Q: What does r2SCAN give for the (114) surface of V3Re4Al [#139]?
A: The E_surf is 3.20 J m-2.

Task: estimate the r2SCAN result for the (100) surface of LiTiTa3N5 [#5].
Answer: E_surf 2.25 J m-2

Q: What does r2SCAN give for the (231) surface of MnPdGe [Ima2]?
A: The E_surf is 1.07 J m-2.

Task: estimate the r2SCAN result for the (001) surface of Ta4Rh13Pt3 [P4/mmm].
Answer: E_surf 2.03 J m-2

Task: estimate the r2SCAN+rVV10 result for the (20-1) surface of Ag2HgSnTe2S2 [#5] (remark: perhaps lowered by a distortion).
Answer: E_surf 0.42 J m-2

Q: What does r2SCAN give for the (101) surface of KNa2VO4 [I-42m] (another cut) (remark: may be polar)?
A: The E_surf is 0.86 J m-2.

Q: What does r2SCAN+rVV10 give for the (211) surface of AgBiS2 [P4/mmm] (remark: perhaps lowered by a distortion)?
A: The E_surf is 0.45 J m-2.

Q: What does r2SCAN give for the (210) surface of ZrP2 [#62]?
A: The E_surf is 1.14 J m-2.